{"compound": "gaseous Ru(OAc)", "system": "name: (acetato)ruthenium", "method": "ωB97M-V without VV10//ωB97X-D3(BJ)", "dipole moment μ [D]": 2.25}
{"compound": "orthorhombic TiSi2", "space_group": "Fddd, no. 70", "system": "N at a vacancy trap on the Si sublattice, N coordination: 1 Si + 3 Ti", "method": "r²SCAN", "shortest N-Si interatomic distance [Å]": 1.79, "shortest N-Ti interatomic distance [Å]": 1.90, "off-center displacement of N from the vacancy at the nearest ideal Si site [Å]": 1.19}
{"compound": "amorphous indium zinc oxide with an atomic In:Zn ratio of 1:2", "system": "Zn atom (bonded to 4 O; 3.46 Å from the defect) at an O vacancy holding one H (charge +1; as H on metal; the missing O was bonded to 2 In and 2 Zn; nearest metals Zn at 1.9 Å, In at 2.1 Å, In at 2.3 Å, Zn at 2.9 Å and Zn at 3.5 Å)", "method": "LAK on r2SCAN geometries", "remark": "such values missed their lab check; a learned potential made the glass", "⁶⁷Zn quadrupolar coupling constant C_Q [MHz]": 28.9}
{"compound": "P_Mo in MoSi2(10-11) (hexagonal, Si termination, site depth 4.6 Å)", "method": "BEEF-vdW on rescaled rev-vdW-DF2 geometries", "remark": "the same calculation in rev-vdW-DF2 missed its lab check on pure metals", "ΔE for host + PH3(g) → host with P in place of one Mo + 3/2 H2(g) + Mo(s) [eV]": 4.20}